Computed values

Formula, Symmetry, System, Theory, Remark, Result
AlCd2LiTe4, I-42m, -, r2SCAN+rVV10, -, K_0 36 GPa
Al4PbCaSi4O16, P-3, -, r2SCAN+rVV10, -, magnetization M 0.00 μB/atom
(010) Mo4Nb2PbS12 surface, Pnnm, against: TiO2, "HSE06, as a correction to r2SCAN+rVV10", -, ionization potential from the HSE06 hybrid functional 4.78 eV; electron affinity (EA) from the HSE06 hybrid functional 3.41 eV
GdLiKF5, P21/c, -, r2SCAN, the magnetic order is undecided, magnetization M 0.88 μB/atom
BaTi15C12O6, P63/mcm, -, r2SCAN, -, specific surface energy of the easiest face in its most favourable termination 0.79 J m-2; work function Φ for the most stable facet and termination 1.26 eV
ScSbO3, R3m, -, r2SCAN, -, formation energy from the elements -2.56 eV/atom
4H-InN, P63mc, -, r2SCAN, -, mean atomic volume 15.6 Å³/atom
α-Bi2O3, P21/c, "(010) surface, slab: large", the study of adsorption in HSE06+D4 (starting from r2SCAN's structures), -, adsorption energy E_ads of OH calculated using HSE06 with the D4 dispersion correction 1.85 eV
Rh2Mg3F12, P-421m, -, HSE06, -, calculated band gap 3.36 eV
KSi3P2, C2/m, -, r2SCAN+rVV10, -, mean atomic volume 22.1 Å³/atom
NiZn2, Cmm2, -, r2SCAN, -, K_0 141 GPa
Ga3AgTe5, P213, -, r2SCAN+rVV10, -, formation energy from the elements -0.31 eV/atom
Co27Mn26Ce, Pm-3m, -, r2SCAN, -, shear modulus μ 114 GPa; Young's modulus 287 GPa
Cs3K3Ba4Ta2O12, F222, -, r2SCAN+rVV10, -, crystal density 6.01 g/cm3; formation energy with respect to competing phases 32 meV per atom; cohesive energy 5.27 eV/atom
V3AlMg2Ag2O12, Cc, -, PBEsol, -, crystal density 4.57 g/cm3; formation energy with respect to competing phases 15 meV per atom
LiBaTeF, P4/nmm, -, HSE06, -, calculated band gap 3.39 eV
Ba2LaIn5As6, P3m1, -, r2SCAN, -, magnetization M 0.00 μB/atom
SnHgBa3Se2S2F4, C2221, -, r2SCAN, -, formation energy from the elements -2.45 eV/atom
LaSiO3, P21/c, -, r2SCAN, -, formation energy from the elements -3.32 eV/atom
TcPd6Au, C2/m, (31-2) surface, RPBE, -, "OH adsorption energy using the revised PBE functional of Hammer, Hansen and Nørskov -0.33 eV"
Sn4Zr3HfO12, Pc, N_O center, "the study of a defect (r2SCAN+rVV10, against HSE06's band edges)", -, mid-gap defect formation energy in the most favourable chemical-potential limit 1.91 eV
Cs3Na2CuAs2, P63/mmc, -, r2SCAN+rVV10, -, formation energy from the elements -0.45 eV/atom
Ba3As2O8, R-3m, -, r2SCAN, without LO-TO splitting, highest optical phonon frequency at Γ 836 cm⁻¹
Ag4TeS5, I4/m, -, r2SCAN, -, mean atomic volume 19.4 Å³/atom